r2SCAN+rVV10 run on Ti2WIn (P4/mmm) finished: magnetic moment per atom = 0.00 μ_B/atom
r2SCAN run on tetragonal LaZnGa3 (I-4m2) finished: magnetic moment per atom = 0.00 μ_B/atom
r2SCAN run on monoclinic Sc3MoN4 (P2/c), boron at an interstitial site (B_{i}) (remark: may include the filling of a band) finished: interstitial boron binding energy = -3.43 eV
a hydrogen-like model (on r2SCAN's band mass) run on Sc2Se3 (Fddd), Na on Sc's site (remark: a hydrogen-like estimate) finished: acceptor transition level relative to the valence band maximum = 0.01 eV, depth of the defect's deepest level from the nearer band edge = 0.06 eV
r2SCAN run on MnCdBi (P4/nmm) finished: bulk modulus B = 49 GPa
RPA on RPBE's orbitals, for r2SCAN's lowest face run on tetragonal Ti4AgZn (P4/mmm) finished: γ_RPA = 1.65 J m⁻²
DD-RSH-CAM with spin-orbit coupling run on monoclinic InGa2AlO6 (C2/c) finished: calculated DD-RSH-CAM direct–fundamental gap difference Eg,dir − Eg = 0.04 eV
the study of a defect (r2SCAN+rVV10, against HSE06's band edges) run on Ca3AsN (Pnma), C on N's site finished: energy of formation of the defect with the Fermi energy at the gap centre, in the growth limit that favours it = 1.66 eV
r2SCAN run on orthorhombic Tc3Fe13 (Amm2) finished: calculated E_gap = 0.00 eV
r2SCAN+U run on CaCoSi2O6 pyroxene finished: magnetic moment per atom = 0.00 μ_B/atom
r2SCAN run on hexagonal Dy3WO6(BO3) (P6_3) finished: formation energy = -3.35 eV atom⁻¹
r2SCAN run on triclinic Zr3Mn2Ni4 (P-1) finished: shear modulus μ = 82 GPa, tensile modulus = 207 GPa
r2SCAN+U run on monoclinic SnMoF5 (C2/c) finished: volumetric mass density = 4.83 g/cc, decomposition energy (negative if stable) = 25 meV atom⁻¹
r2SCAN run on orthorhombic Y2MnSbO7 (Imma) finished: volumetric mass density = 5.80 g/cc, decomposition energy (negative if stable) = 23 meV atom⁻¹, cohesive energy Ec = 5.89 eV atom⁻¹
r2SCAN run on monoclinic ScAl3N4 (Cm) finished: calculated Eg (direct) = 4.41 eV
r2SCAN run on HfNb2C3 (C2/m) finished: calculated E_gap = 0.00 eV
the study of doping limits (r2SCAN+rVV10, against HSE06's band edges) run on CuAlTe2 (I-42d) finished: depth of the n-type pinning level below the bottom of the conduction band = 1.44 eV, p-type doping limit above the VBM = -0.33 eV, lower of the n-type and p-type doping limits = -0.33 eV
r2SCAN run on monoclinic strontium magnesium fluoride (P2_1) finished: magnetic moment per atom = 0.00 μ_B/atom
r2SCAN run on cubic La3PI3 (I4_132) finished: shear modulus μ = 19 GPa, tensile modulus = 49 GPa
r2SCAN run on tetragonal CeNi2Si2(112) surface (I4/mmm) finished: surface formation energy = 1.62 J m⁻²
RPA, on RPBE's structures run on Co2FeSi (Fm-3m), (110) surface, sites: 1 finished: E_ads(H) from the RPA = -0.48 eV, E_ads(N) from the RPA = 0.33 eV, E_ads(H) − E_ads(N) (RPA) = -0.81 eV
r2SCAN run on cubic HfMnCo4 (F-43m) finished: magnetic moment per atom = 1.58 μ_B/atom
G0W0 from r2SCAN (with r2SCAN's spin-orbit coupling added) run on triclinic BiZrO4 (P-1) finished: calculated energy difference between the lowest direct and fundamental quasiparticle gaps (G₀W₀ including spin–orbit coupling) = 0.00 eV
PBEsol run on Nb4AlC3 MAX phase finished: volumetric mass density = 7.09 g/cc, decomposition energy (negative if stable) = 4 meV atom⁻¹, N(EF) = 0.27 per eV per atom; vs expt.: density = 6.98 g/cm³
r2SCAN run on monoclinic LuWO4 (P2/c) finished: volume = 11.8 Å³ per atom
HSE06 run on LiNd5S8 (I-4) (remark: 4f moments left out) finished: magnetic moment per atom = 0.00 μ_B/atom
HSE06 run on orthorhombic CaTi5O11 (Pnma) finished: calculated E_gap = 4.27 eV
B3LYP run on cubic Al26BP27 (F-43m) finished: volumetric mass density = 2.31 g/cc, decomposition energy (negative if stable) = 30 meV atom⁻¹
r2SCAN run on orthorhombic CaRhIn2 (Pnma) finished: elongation of the equilibrium morphology = 1.04, equilibrium crystal shape (ECS) flatness = 1.14, dominant facet family's share of the equilibrium crystal shape (ECS) area = 23 %, Wulff-shape surface energy Σγ_hkl A_hkl/ΣA_hkl = 0.99 J m⁻², E_f of a 5 nm nanoparticle = -0.462 eV atom⁻¹, Wadell sphericity of the Wulff polyhedron = 0.97
r2SCAN run on tetragonal Ca122 (I4/mmm) finished: shear modulus μ = 24 GPa, tensile modulus = 63 GPa
the study of doping limits (r2SCAN, against HSE06's band edges) run on Ruddlesden-Popper strontium orthotitanate (I4/mmm) finished: depth of the n-type pinning level below the bottom of the conduction band = -1.491 eV, p-type doping limit above the VBM = 0.93 eV
r2SCAN run on ThIrSi3 (I4mm) finished: volumetric mass density = 9.54 g/cc, decomposition energy (negative if stable) = -16 meV atom⁻¹, cohesive energy Ec = 6.27 eV atom⁻¹, N(EF) = 0.35 per eV per atom